Within MACE-MPA-0 (machine-learned potential), Cr$_2$WHfN$_4$ (chromium tungsten hafnium nitride) (P3m1) is found to have an arithmetic mean of the Voigt and Reuss shear moduli of 108.6 GPa, an isotropic Young's modulus in the Voigt–Reuss–Hill (VRH) scheme of 286.2 GPa, a c$_{11}$ of 399.7 GPa, a c$_{12}$ of 156.0 GPa, a c$_{13}$ of 196.7 GPa and a c$_{33}$ of 474.4 GPa. Within PET-OMAD-S (machine-learned potential), CdAs (cadmium arsenide) (Pbca) ((001) in-plane biaxial strain of -0.8%) is found to have a cell volume per atom of 23 A^3/atom. Within PBEsol, RuCo$_2$PdSi$_8$ (ruthenium cobalt palladium silicide) (Pmmm) (P = 12 GPa) is found to have an electronic density of states near the Fermi level (within about 0.4 eV) of 0.283 states/eV per atom. A freestanding sheet of Mo$_3$SnTe$_8$ (molybdenum tin telluride) was studied in LDA (remark: doubtful: it includes the strain energy of another functional's geometry), where its formation enthalpy equals -0.1 eV atom⁻¹. Within GFN1-xTB (tight binding), intermetallic Ru$_7$Ni (Im-3m) (remark: without LO-TO splitting) is found to have a highest phonon wavenumber at q = 0 (without LO–TO splitting) of 128 cm⁻¹. Within PBE+SOC, Ge (P6$_3$/mmc) (remark: doubtful) is found to have an average v$_F$ of 12.12 10⁵ m/s. Within PBE+D3(BJ), Al$_8$P$_7$Sb (Cm) (remark: doubtful: it includes the strain energy of another functional's geometry) is found to have a formation enthalpy of -0.5 eV atom⁻¹. GeSi3O8 (C2/m) was studied in rigid-ion Morse (force field), where its cell volume per atom equals 9 A^3/atom.